Calculated properties

hydroxylated monoclinic HfO2(-111), with 2.3 terminal OH and 2.3 bridging OH per nm², F atom (bonded to C) of intact adsorbed CF2, coverage 0.76 per nm² by r²SCAN on r²SCAN+rVV10 geometries (remark: at best metastable, as a reacted form is lower; a bond of the surface opens) → Bader charge of F (ground state) -0.69 e, Bader charge of F (with the core hole, counting its charge) 0.04 e, adsorbate's gain of Bader electrons with the core hole (which overstates the charge transfer) 0.31